Calculated properties

Task: estimate the SevenNet-l3i5 (machine-learned potential) result for carbon dioxide [Fm-3m].
Answer: formation energy from the elements 2.07 eV/atom

Q: What does PET-OMAD-S (machine-learned potential) give for Y₅N [R-3m] (-1.5% [1-100] uniaxial strain)?
A: The average volume per atom is 25.2 Å³ per atom.

Task: estimate the DFT (r2SCAN) result for In₄Ag₃Ni₅ [P3m1] (ε = +4.5% along [11-20], all other strain components zero).
Answer: mean distance to the closest neighbouring atom 2.639 angstrom, minimum first-shell distance around Ag 2.634 angstrom and longest Ag bond length in the first coordination shell 3.349 angstrom

Task: estimate the DFT (r2SCAN) result for Ti₃CrP₄ [P2/m] (remark: not the ground state).
Answer: D(E) averaged from about 0.2 eV below to about 0.2 eV above EF 0.543 states/eV per atom, spin polarisation of the electronic states near the Fermi level 2.46 % and largest atomic spin magnetic moment 2.698 μ_B

Task: estimate the DFT (r2SCAN) result for ZrSeTe [I2₁2₁2₁] (+1% [010] uniaxial strain).
Answer: average volume per atom 38.2 Å³ per atom

Q: What does vdW-DF2 give for NiHf₆As₂ [P-62m] (remark: doubtful: it includes the strain energy of another functional's geometry)?
A: The formation energy from the elements is -0.43 eV/atom.

Q: What does hybrid DFT (HSE06) give for CaTiGe2O7 [C2]?
A: The calculated direct band gap is 5.027 eV.

Q: What does DFT-LDA give for hexagonal pentatitanium trisilicide?
A: The optical reflectivity at a wavelength of 589 nm is 55.29 %, the real refractive index (589 nm) is 2.960, the k (589 nm) is 3.286, the real refractive index (193 nm) is 2.086 and the k (193 nm) is 2.545.

Q: What does SevenNet-0 (machine-learned potential) give for Al₉Cu₄Rh₂ [P-3m1]?
A: The average volume per atom is 15.2 Å³ per atom.

Task: estimate the WC result for Hf4PtPd [P4/mmm] (+1.5% biaxial strain in the (001) plane).
Answer: calculated VBM–CBM gap 0.00 eV

Q: What does hybrid DFT (HSE06) give for NaLiZnO2 [P3m1] (-3.6% uniaxial strain along [0001])?
A: The cell length a is 3.310 angstrom, the lattice parameter c is 5.612 angstrom, the ρ is 3.970 g/cm^3, the mean distance to the closest neighbouring atom is 2.043 angstrom, the minimum first-shell distance around O is 1.934 angstrom and the longest O bond length in the first coordination shell is 2.014 angstrom.

Q: What does DFT (PBEsol) give for GeSn₁₁ [P31m] ([0001]–[1-100] shear strain: +3%)?
A: The D(E) averaged from about 0.4 eV below to about 0.4 eV above EF is 0.101 states/eV per atom, the E_strain is 1.747 meV/atom and the shear stress is 0.553 GPa.